First-principles data

Task: estimate the GGA-PBEsol result for the orthorhombic nickel monogermanide (001) surface in Pnma (film 8.8 angstroms in thickness).
Answer: work function 4.57 eV